compound; case; method; remark; result
a 6-atom Bi cluster on monolayer MoSe2; unreacted with the surface; HSE06+D3(BJ)//r2SCAN+rVV10; "the same calculation in r2SCAN+rVV10 missed its lab check; the flat form isn't level"; energy of the heaped or upright form less the flat-lying form -2.10 eV
α-cristobalite SiO2(101) with 4.9 single silanols per nm²; band of the O-H stretch of hydrogen-bonded OH bonded to Si (one mode per cell) at the reacting site before the step Hf-O-H* + Zr(NMe2)4 → Hf-O-Zr(NMe2)3* + HNMe2 (earlier: HfCl4 binds at O-H and loses Cl as HCl, then H2O replaces the grafted group's Cl with OH, releasing HCl (three times)), 1.6 nm² cell; DFT-PBEsol; such values missed their lab check in r2SCAN+rVV10; harmonic wavenumber 3110 cm-1
P at the Σ9 (114)[1-10] symmetric tilt grain boundary in fcc Cu; occupying Cu lattice sites, 0.92 solutes per nm²; r2SCAN + Landauer transport; "this method missed its lab check on pure metals' clean boundaries; a lower structure may exist; may not be converged"; "specific resistance added to the clean boundary's 0.081 fΩ m²; specific resistance 0.199 fΩ m²; mean electron reflection probability 18.4 %; Landauer conductance per area 0.9240 ×10¹⁵ S/m²"
B diffusion along the coincidence interface of Rh(111) with two sheets of graphene; graphene strained by -1.6% and -1.6% to fit a 13:16 surface-cell match at 13.9° rotation; rev-vdW-DF2; "the same calculation in r2SCAN missed its lab check; an idealized interface"; "activation energy including any defect formation (along [-101]) 0.60 eV; activation energy including any defect formation (along [1-21]) 0.60 eV; activation energy in the easiest direction minus the bulk's -1.50 eV; activation energy in the easiest direction minus the bulk's, plus the segregation energy -1.88 eV"
bare InP(110); etch step HF(g) → F (on 1 In) + H (on 1 P) (HF splitting its H-F bond, starting over In and P), 1.47 nm² cell; r2SCAN+rVV10; charges from the smooth valence density; "Bader charge of the reacting In atom at the transition state 1.09 e; Bader charge of the reacting P atom at the transition state -0.75 e; Bader charge of the reacting F atom at the transition state -0.75 e; Bader charge of the reacting H atom at the transition state 0.30 e"
bare C54-TiSi2(001); Zr atom (bonded to 4 N, and to Si of the surface) of intact adsorbed Zr(NMe2)4, coverage 0.64 per nm²; PBEsol ΔSCF on r2SCAN+rVV10 geometries; "not checked against measurements; the thin slab distorts; the surface is metastable, as it has a lower form; a bond of the surface opens; less sure for a transition metal in a compound"; core-level Zr 3d5/2 binding-energy shift (relative to Zr bonded to 4 N in gaseous Zr(NMe2)4, after adding the adsorbate-free surface's work function) -0.80 eV
amorphous In-Ga-Zn oxide (In:Ga:Zn = 2:3:1); "Zn atom (bonded to 3 O and 1 H; to 4 O without the defect; 1.69 Å from the defect) at interstitial H (charge -1; as H on metal; nearest metals Ga at 1.7 Å, Zn at 1.7 Å, Ga at 2.5 Å, In at 3.5 Å and In at 3.6 Å)"; HSE06 on r2SCAN geometries; "such values missed their lab check; a learned potential made the glass; usually not the lowest form at this charge; includes a lasting rearrangement of the glass"; quadrupole coupling C_Q of ⁶⁷Zn -17.3 MHz
Ga-Zn-O in the amorphous phase (Ga:Zn at. ratio 2:1); 96 O atoms, pristine, quenched model 6; DFT-r2SCAN; "not checked against measurements; a learned potential made the glass"; "mean initial-state O 1s binding-energy shift (of the 45 bonded to 2 Ga and 1 Zn, relative to the mean of all) -0.09 eV; mean initial-state O 1s binding-energy shift (of the 6 bonded to 2 Ga and 2 Zn, relative to the mean of all) 0.23 eV; mean initial-state O 1s binding-energy shift (of the 24 bonded to 3 Ga, relative to the mean of all) 0.24 eV; mean initial-state O 1s binding-energy shift (of the 3 bonded to 3 Ga and 1 Zn, relative to the mean of all) 0.30 eV; mean initial-state O 1s binding-energy shift (of the 10 bonded to 1 Ga and 2 Zn, relative to the mean of all) -0.34 eV; mean initial-state O 1s binding-energy shift (of the 5 bonded to 1 Ga and 3 Zn, relative to the mean of all) 0.16 eV"
SiH3Cl* → SiH3* + Cl* on F-precovered, Si-terminated tetragonal MoSi2(112) (16.9 F/nm²); simulation cell of 1.24 nm² in the surface plane; r2SCAN+rVV10//rev-vdW-DF2; "the same calculation in rev-vdW-DF2 missed its lab check on clean surfaces' barriers; the surface itself rearranges; the layer rearranges into a higher form than its reference, and a lower one may exist; the layer has a lower arrangement that the search missed; may include a further rebuilding of the surface"; reverse activation barrier from the separately adsorbed products 1.69 eV
nitrided SiO2 on the (0001) and (000-1) faces of 4H-SiC; "Al on Si's site with added H (charge 0; 1.5 Å into the 4H-SiC from the interface at the Si face (0001) of 4H-SiC; nearest its centre are C at 0.9 Å, H at 2.0 Å and Al at 2.0 Å) in a stack"; PBEsol on HSE06 geometries; "atoms' shifts narrowly missed their lab check; one small model of the interface"; "initial-state O 1s binding-energy shift caused by the defect (one atom 3.4 Å from the defect's centre) -0.01 eV; initial-state N 1s binding-energy shift caused by the defect (one atom 3.5 Å from the defect's centre) -0.10 eV; initial-state Si 2p binding-energy shift caused by the defect (mean over 2 atoms 3.5 Å from the defect's centre) -0.08 eV; initial-state C 1s binding-energy shift caused by the defect (one atom 3.6 Å from the defect's centre) -0.08 eV; initial-state Si 2p binding-energy shift caused by the defect (one atom 3.7 Å from the defect's centre) -0.11 eV; initial-state Si 2p binding-energy shift caused by the defect (mean over 2 atoms 4.6 Å from the defect's centre) -0.02 eV"
Br diffusion along the Σ5 (310)[001] symmetric tilt grain boundary in fcc Rh; -; DFT-r2SCAN; this method missed its lab check; "migration barrier of the pair of substitutional Br and a vacancy on Rh sites (along [001]) 1.62 eV; migration barrier of the pair of substitutional Br and a vacancy on Rh sites (along [1-30]) 1.61 eV; migration barrier of the Br interstitial or interstitialcy (along [001]) 0.92 eV; migration barrier of the Br interstitial or interstitialcy (along [1-30]) 0.93 eV"
a-InGaZnO (In:Ga:Zn = 2:1:3); "O atom (bonded to 1 In, 2 Ga and 1 Zn; 2.76 Å from the defect) at interstitial H (charge -1; as a hydroxyl; nearest metals Zn at 2.4 Å, Ga at 2.5 Å, Ga at 2.5 Å, Ga at 2.6 Å and Zn at 3.3 Å)"; HSE06 on r2SCAN geometries; "such values missed their lab check; a learned potential made the glass; metals trap two of the electrons, and in HSE06 such forms are almost never as stable as charge +1; includes a lasting rearrangement of the glass"; quadrupole coupling C_Q of ¹⁷O -4.21 MHz